DFT results

HSE06 + Boltzmann transport with a constant relaxation time run on hexagonal Laves phase Os2Y, crystal structure from r2SCAN (remark: the same calculation in r2SCAN missed its lab check on Hall coefficients for a constant mean free path; a component's sign depends on the scattering that is assumed) finished: initial slope dρ_H/dB of the ordinary Hall resistivity for B ∥ a at 295 K (negative if electron-like) = 3.17 ×10⁻¹⁰ m³/C, low-field ordinary Hall coefficient R_H at 295 K for B ∥ c = -3.13 ×10⁻¹⁰ m³/C, ordinary Hall coefficient R_0 in the weak-field limit at 295 K, averaged over directions (negative for electron-like carriers) = 1.07 ×10⁻¹⁰ m³/C
DFT-r2SCAN run on ZrB2 in P6/mmm, H trapped at a vacancy of B, H next to 1 B finished: Bader charge on H = -0.61 e, QTAIM atomic basin volume of H = 4.8 Å^3
transition-state theory on optB88-vdW//r2SCAN+rVV10 (no better than guessing on published processes) run on bare Cu(111) versus methylated amorphous SiO2 (a model of SiOCH), with 2.8 Si-CH3 and 1.4 OH per nm², initial uptake of bis(ethylcyclopentadienyl)ruthenium after the inhibitor pivalic acid (100 Pa; a full layer wherever it stays), precursor at 10 Pa (remark: r2SCAN+rVV10 missed its lab check on sticking probabilities; first steps on ideal surfaces, not a film's selectivity; one patch of a glass that a learned potential made; the slab may have a lower form; this approach missed its lab check on selectivity; uptake on Cu(111) is rough; uptake on SiOCH may be too high) finished: log10 of the Cu(111)/SiOCH uptake rate ratio at 150 °C = -0.1, log10 of the Cu(111)/SiOCH uptake rate ratio at 250 °C = -1.0, log10 of the Cu(111)/SiOCH uptake rate ratio at 350 °C = -1.2
PBE0-D3(BJ)/SMD//B3LYP-D4 with no outer waters and a literature proton hydration energy run on dissociation of [Ni(C4H4O6)(H2O)5] into [Ni(C4H3O6)(H2O)3]⁻, H⁺ and 2 H2O in water, ligand, in any protonation state: L-tartrate (remark: the same calculation in ωB97M-V/SMD missed its lab check; the method's mean absolute error on like measurements is 4.1 log units) finished: dissociation constant (pKa, 25 °C) = 12.1
optB86b-vdW run on a parallel bilayer of H-MoTe2 sliding from AbA BcB to AbA CaC stacking, at -2% biaxial strain, sites lettered from the bottom, anions in capitals (remark: not checked against measurements; sensitive to the choice of valence shells) finished: interlayer binding energy per unit area = 24.93 meV/Å^2, interlayer sliding barrier = 19.71 meV per unit cell, sliding barrier per area ΔE/A = 1.914 meV/Å^2, interlayer shear strength = 488 MPa
r2SCAN+rVV10 run on pristine Cu(111), (cyclopentadienyl)tris(dimethylamido)hafnium adsorbed on a full inhibitor layer of butyl(dimethylamino)dimethylsilane (bound by SiMe2(nBu)(NMe2) → SiC8H20N* + ½ H2; 1.3 per nm²), less one molecule per cell,, supercell area of 1.48 nm² (remark: not checked against measurements) finished: molecular adsorption energy (negative if bound) = -1.28 eV
a collision-limit estimate on r2SCAN-D4//PBE0-D3(BJ) with Lindemann falloff run on gas-phase reaction WOCl3 → WOCl2 + Cl (remark: not checked against measurements; a ground state's spin is unsure) finished: log10 of an upper bound on the rate constant in s⁻¹ at 300 °C, in 100 Pa of N2 = -18.2
DFT-r2SCAN run on one additional O atom incorporated in an amorphous W2N matrix, one supercell, highest-energy transition state of the easiest percolating path, with W atoms at 1.94, 1.97 and 1.99 Å, ZPE not included (remark: not checked against measurements; a cell of the glass isn't fully settled; for H in metallic glasses such barriers are mostly above the measured ones; a learned potential made the glass) finished: E_a per atom for permeation from triplet O2(g) = -0.49 eV, diffusion activation energy = 2.17 eV
r2SCAN+rVV10 run on slab model of the tetragonal HfO2 (100) surface (P42/nmc, free-standing, 8 cation layers), orientation given for a 3.6 × 3.6 × 5.2 Å bulk cell, top and bottom each with 2 × (O exchanged for 2 F) per 37 Å² (remark: the same calculation in HSE06 missed its lab check; it may have no barrier to the lower form; only metastable; the k-mesh can miss a band edge) finished: mean bulk-based ionization potential (IP) of the top and bottom surfaces = 9.97 eV
LAK on r2SCAN geometries run on amorphous In-Ga-Zn oxide (In:Ga:Zn = 3:1:1), O atom (bonded to 2 In and 1 Zn at 1.95 to 2.12 Å), defect-free, quenched sample 4 (remark: such values missed their lab check; a learned potential made the glass) finished: ¹⁷O C_Q = 4.70 MHz
HSE06 on r2SCAN geometries run on a-InGaZnO4 obtained at a quenching rate of 270 K ps⁻¹, O atom (bonded to 1 In, 1 Ga and 1 Zn at 1.80 to 2.13 Å), non-defective cell, melt-quench realization 6 (remark: such values missed their lab check; a learned potential made the glass) finished: ¹⁷O C_Q = 4.47 MHz
RPBE on rescaled rev-vdW-DF2 geometries run on Hf in place of one Ta atom in the top plane of the Ta(110) surface (remark: the same calculation in rev-vdW-DF2 missed its lab check on pure metals) finished: E_f(Hf_Ta) with respect to solid Hf and Ta = -0.22 eV, segregation energy ΔE_seg referenced to a like site 4.6 Å beneath the surface (negative values favour this site) = -0.62 eV